DFT results

Formula & Symmetry & Case & Functional & Result \\
\hline
ordered NiSn$_{0.25}$Si$_{0.75}$ & #35 & - & r2SCAN & minimum optical phonon frequency ω$_{min}$ at the Γ point (imaginary modes negative) 46.91 cm-1 \\
Zr-Ta compound ZrTa$_7$ & #123 & - & EAM (force field) & minimum optical phonon frequency ω$_{min}$ at the Γ point (imaginary modes negative) 83.04 cm-1 \\
Ba-Cu-Zn compound BaCuZn$_3$ & #221 & - & MACE-MPA-0 (machine-learned potential) & minimum optical phonon frequency ω$_{min}$ at the Γ point (imaginary modes negative) -48.19 cm-1 \\
Hf$_4$CN$_3$ & #15 & - & PET-OMAD-S (machine-learned potential) & minimum optical phonon frequency ω$_{min}$ at the Γ point (imaginary modes negative) 123.5 cm-1 \\
lithium silver fluoride (Li$_3$AgF$_6$) & #146 & - & SevenNet-0 (machine-learned potential) & minimum optical phonon frequency ω$_{min}$ at the Γ point (imaginary modes negative) 112.8 cm-1 \\
Sc2Ir3PdSi4 & P-4m2 & - & SevenNet-0 (machine-learned potential) & minimum optical phonon frequency ω$_{min}$ at the Γ point (imaginary modes negative) 37.05 cm-1 \\
Co-Ni-Al compound CoNiAl$_2$ & #225 & - & GAM & minimum optical phonon frequency ω$_{min}$ at the Γ point (imaginary modes negative) 212.9 cm-1 \\
Sc4Tl4Te7Se & R3m & - & PET-OMAD-S (machine-learned potential) & minimum optical phonon frequency ω$_{min}$ at the Γ point (imaginary modes negative) 23.81 cm-1 \\
Cd$_3$Zn$_3$SSe$_5$ & #156 & - & PBEsol & minimum optical phonon frequency ω$_{min}$ at the Γ point (imaginary modes negative) 19.14 cm-1 \\
Hf3Ta4N7 & C2/m & - & MACE-MPA-0 (machine-learned potential) & minimum optical phonon frequency ω$_{min}$ at the Γ point (imaginary modes negative) 62.23 cm-1 \\
BeZn$_3$TeS$_3$ & #38 & - & PBEsol & minimum optical phonon frequency ω$_{min}$ at the Γ point (imaginary modes negative) 62.98 cm-1; mean electronic dielectric constant ε$_∞$ 6.613; absorption edge at α = 10 μm⁻¹ 3.276 eV; optical reflectivity at a wavelength of 589 nm 23.33 %; n at 589 nm 2.867; optical extinction coefficient at a wavelength of 589 nm 0.070 \\
PtCoGeSi & #99 & - & LDA & minimum optical phonon frequency ω$_{min}$ at the Γ point (imaginary modes negative) 130.9 cm-1 \\
ordered Rb$_{0.5}$K$_{0.5}$Br$_{0.5}$I$_{0.5}$ & #123 & (110) biaxial strain, ε = +0.8% & PBEsol & minimum optical phonon frequency ω$_{min}$ at the Γ point (imaginary modes negative) 27.83 cm-1; mean electronic dielectric constant ε$_∞$ 2.728; long-wavelength index of refraction (isotropic average) 1.652 \\
Zr2TiCu3 & P4/mmm & - & PBEsol & minimum optical phonon frequency ω$_{min}$ at the Γ point (imaginary modes negative) 83.21 cm-1 \\
Au-Ni-Sn compound AuNiSn & #189 & - & MACE-MPA-0 (machine-learned potential) & minimum optical phonon frequency ω$_{min}$ at the Γ point (imaginary modes negative) 27.90 cm-1 \\
In$_6$N$_5$As & #157 & - & PBEsol & minimum optical phonon frequency ω$_{min}$ at the Γ point (imaginary modes negative) 70.07 cm-1 \\
Ta-Co-Ir-Ni compound TaCoIrNi & #47 & - & PET-OMat-S (machine-learned potential) & minimum optical phonon frequency ω$_{min}$ at the Γ point (imaginary modes negative) 119.8 cm-1 \\
Ag-In-Sn compound AgIn$_6$Sn & #123 & - & MACE-MPA-0 (machine-learned potential) & minimum optical phonon frequency ω$_{min}$ at the Γ point (imaginary modes negative) 13.99 cm-1 \\
Sc-Ta-Mn compound Sc$_2$TaMn & #44 & - & PET-OMat-S (machine-learned potential) & minimum optical phonon frequency ω$_{min}$ at the Γ point (imaginary modes negative) 110.0 cm-1 \\
Y-Pd-Al compound YPdAl$_5$ & #123 & - & rVV10 & minimum optical phonon frequency ω$_{min}$ at the Γ point (imaginary modes negative) 126.6 cm-1 \\
ordered Ba$_{0.5}$Sr$_{0.5}$ZrO$_3$ & #25 & - & SevenNet-l3i5+D3(BJ) (machine-learned potential) & minimum optical phonon frequency ω$_{min}$ at the Γ point (imaginary modes negative) 47.57 cm-1 \\
Ti2CuAl & Pmmm & - & PET-OMat-S (machine-learned potential) & minimum optical phonon frequency ω$_{min}$ at the Γ point (imaginary modes negative) 90.15 cm-1 \\
W-Ru-Ni compound WRu$_2$Ni & #123 & - & LDA & minimum optical phonon frequency ω$_{min}$ at the Γ point (imaginary modes negative) 125.6 cm-1 \\
Sc5Pt4Hg & P4/mmm & - & MACE-MPA-0 (machine-learned potential) & minimum optical phonon frequency ω$_{min}$ at the Γ point (imaginary modes negative) 39.79 cm-1 \\